Simulation summary

Co₅Ni₄ (space group I4/mmm); r²SCAN; energy of the cheapest swap of two unlike atoms: 0.05 eV
Ca5Sn2As6 (space group C2/m); r²SCAN; energy of the cheapest swap of two unlike atoms: 1.86 eV
Ti5Ge4 (space group P41212), elements: metals; r²SCAN; energy of the cheapest swap of two unlike atoms: 4.18 eV
AgHfRbSTe₂ (space group P2₁/m), elements: metals; r²SCAN+rVV10; energy of the cheapest swap of two unlike atoms: 1.90 eV